alpha-alumina, vacancy-Mg pair (V_Al–Mg_Al), charge -1, spin 1/2, about C1 symmetry, nucleus: Al with 6 O at 1.82 to 2.03 Å, 1.86 Å from the atom with the most spin; DD-PBE0 on HSE06 geometries (remark: the ground state is unsure; the isotropic part lacks core polarization); ²⁷Al isotropic hyperfine coupling constant -19.3 MHz; ²⁷Al anisotropic hyperfine constant b (A∥ = a + 2b) 1.35 MHz